DFT results

Task: estimate the PBEsol on HSE06 geometries result for the Zn(Ga)-In(Ga) complex in GaN (gallium nitride) (charge 0, spin 1/2, about Cs symmetry, nucleus: Ga with 4 N at 1.91 to 1.95 Å, 3.8 Å from the atom with the most spin, mean of 2 alike).
Answer: nuclear quadrupole coupling constant (NQCC) of gallium-69 -8.26 MHz and Voronoi spin population of the atom 0.000 electrons